Simulation summary

sapphire (aluminum oxide), molybdenum substituting for aluminum, charge +2, spin 1/2, about C1 symmetry, nucleus: O with 3 Al at 1.89 to 2.06 Å and 1 Mo at 1.90 Å, 1.9 Å from the atom with the most spin | HSE06 | ¹⁷O principal hyperfine coupling constant (smallest in magnitude) 6.65 MHz | principal component of A(¹⁷O) with the second-largest magnitude 10.8 MHz | ¹⁷O principal hyperfine coupling constant (largest in magnitude) -23.0 MHz | core-polarization contribution to the ¹⁷O isotropic hyperfine coupling constant 5.49 MHz
HfZrO4 in Pc, Ag on Hf's site, polar orthorhombic phase, Hf and Zr in alternate (001) planes, charge -2, spin 1/2, about C1 symmetry, nucleus: O with 2 Zr at 2.11 to 2.29 Å and 2 Hf at 2.15 to 2.24 Å, 4.5 Å from the atom with the most spin | HSE06 | ¹⁷O principal hyperfine coupling constant (smallest in magnitude) -1.85 MHz | principal component of A(¹⁷O) with the second-largest magnitude -1.88 MHz | ¹⁷O principal hyperfine coupling constant (largest in magnitude) -7.38 MHz | core-polarization contribution to the ¹⁷O isotropic hyperfine coupling constant 1.41 MHz